DFT results

| crystal | system | functional | remark | result |
|---|---|---|---|---|
| amorphous SiO2 slab terminated with OH at an areal density of 4.1 nm⁻² | etch step (*O)2Si(OH)2 + H2O(g) → (*O)Si(OH)3 + *OH (H2O breaking the Si-O back bond, with a neighbouring group of the surface as the proton's relay; once the site has reacted with 1 H2O), surface Si with pre-reaction bonds to O of 1.62, 1.63, 1.63 and 1.64 Å, of which the 1.64 Å one breaks, lateral cell area 1.45 nm² | rev-vdW-DF2//r2SCAN+rVV10 | r2SCAN+rVV10 missed its lab check on barriers; one patch of a glass that a learned potential made; one site of one small amorphous model; the surface is metastable, as it has a lower form | reaction barrier measured from the adsorbed initial state 2.15 eV; energy of the transition state with respect to the infinitely separated reactants 1.40 eV; reverse activation energy 1.61 eV |
| Si(100)-(2×1), with one H on each dimer atom | reaction Si-H* + SiMe3(NMe2) → Si-SiMe3* + HNMe2 (ligand exchange on a hydrogen-ended surface), 1.18 nm² cell | rev-vdW-DF2//r2SCAN+rVV10 | not checked against measurements | activation energy with respect to the adsorbed reactant 1.15 eV; ETS − E(separated reactants) 0.70 eV; reverse barrier from the adsorbed products 0.95 eV; max(Ej − Ei) over all states i and later states j of the reaction path, including the desorbed state 1.15 eV |
| Si(001) 2×1 surface, H-terminated away from the reaction site, with one Ge atom in the nearest top-layer site of the same kind not bonded to the reaction site | reaction Cl* + H* → HCl(g) (recombinative desorption) at neighbouring atoms of two dimers in one row (Si-Cl and Si-H), 2.36 nm² simulation cell | r2SCAN+rVV10 | this method missed its lab check on barriers; a lower path may exist; the saddle may be that of another motion | forward activation energy 3.16 eV; reverse barrier from the adsorbed products 0.04 eV; max(Ej − Ei) over all states i and later states j of the reaction path, including the desorbed state 3.16 eV |